{"formula": "Na3PuO4", "sg": "Fmmm", "xc": "DFT (PBEsol)", "remark": "doubtful: the result may have an error that comes from the set-up or the analysis", "longest distance from Na to its first shell of neighbours [Å]": 2.407}
{"formula": "monoclinic NaTaI6", "sg": "C2/m", "case": "biaxially strained by +1% in the (010) plane", "xc": "HSE06+D3", "longest distance from Na to its first shell of neighbours [Å]": 3.437, "strain normal to the (010) plane [%]": -0.562}